formula; system; theory; PAW-sphere p spin population of the atom [electrons]
GaN (gallium nitride); Be replacing Ga neighboring In replacing Ga (BeGa–InGa), charge 0, spin 1/2, about C1 symmetry, nucleus: Be with 3 N at 1.68 to 1.72 Å, part of the defect, 2.67 Å from the atom with the most spin; DFT-HSE06; -0.002